Simulation summary

## P$_{2}$ScZr [P4/mmm]
SevenNet-0 (machine-learned potential) results
elastic stiffness c44: 31.83 GPa
ν (Hill average): 0.315
longitudinal wave velocity of the polycrystalline aggregate: 6.575 km/s
aggregate shear-wave velocity V$_{S}$: 3.415 km/s
Debye temperature from elastic wave velocities: 429.2 K

## Al$_{5}$As$_{5}$In$_{2}$P$_{2}$ [R3m]
PET-MAD-S 1.6 (machine-learned potential) results
elastic stiffness c44: 32.18 GPa
ν (Hill average): 0.272
Vickers hardness (empirical model): 5.455 GPa
longitudinal wave velocity of the polycrystalline aggregate: 5.360 km/s
aggregate shear-wave velocity V$_{S}$: 3.001 km/s
Debye temperature from elastic wave velocities: 346.3 K

## AlAs$_{2}$In$_{2}$N [I$\bar{4}$m2]
hybrid DFT (HSE06) results
elastic stiffness c44: 49.66 GPa
ν (Hill average): 0.293
Vickers hardness (empirical model): 6.050 GPa
longitudinal wave velocity of the polycrystalline aggregate: 5.048 km/s
aggregate shear-wave velocity V$_{S}$: 2.733 km/s
Debye temperature from elastic wave velocities: 325.6 K

## AuCu$_{3}$Sc$_{4}$ [P4/mmm]
PET-MAD-S 1.6 (machine-learned potential) results
elastic stiffness c44: 46.97 GPa
ν (Hill average): 0.298
longitudinal wave velocity of the polycrystalline aggregate: 4.592 km/s
aggregate shear-wave velocity V$_{S}$: 2.464 km/s
Debye temperature from elastic wave velocities: 314.2 K

## Au$_{2}$CuSn [R3m]
SevenNet-0 (machine-learned potential) results
elastic stiffness c44: 5.03 GPa
ν (Hill average): 0.474
longitudinal wave velocity of the polycrystalline aggregate: 2.798 km/s
aggregate shear-wave velocity V$_{S}$: 0.619 km/s
Debye temperature from elastic wave velocities: 77.96 K

## ordered GaSn$_{0.5}$Ge$_{0.5}$Se [R3m]
r2SCAN+rVV10 results
elastic stiffness c44: 12.86 GPa
ν (Hill average): 0.263

## AsC$_{2}$GaW$_{4}$ [P$\bar{6}$m2]
PET-OMAD-S (machine-learned potential) results
remark: doubtful: the cell is unstable against strain in DFT
elastic stiffness c44: 95.45 GPa
ν (Hill average): 0.339
longitudinal wave velocity of the polycrystalline aggregate: 4.735 km/s
aggregate shear-wave velocity V$_{S}$: 2.335 km/s
Debye temperature from elastic wave velocities: 329.7 K

## AgCa$_{2}$Cd [P4/mmm]
PET-OMat-S (machine-learned potential) results
elastic stiffness c44: 23.08 GPa
ν (Hill average): 0.280
longitudinal wave velocity of the polycrystalline aggregate: 3.474 km/s
aggregate shear-wave velocity V$_{S}$: 1.921 km/s
Debye temperature from elastic wave velocities: 211.7 K